reaction Al(N(CH3)2)(CH3)2* → Al(CH3)2* + N(CH3)2* on Mo(321) by optB88-vdW//rev-vdW-DF2 (remark: this method puts whole depositions too far uphill) → reaction energy for separately adsorbed reactants and products -0.59 eV
Ru(0001)-(2×2)-O (0.25 ML, hcp sites), reaction MoO2Cl2 → MoOCl2* + O*, 1.01 nm² periodic slab model by optB88-vdW//r2SCAN+rVV10 (remark: not checked against measurements) → reaction energy before product desorption, relative to the separated reactants -1.56 eV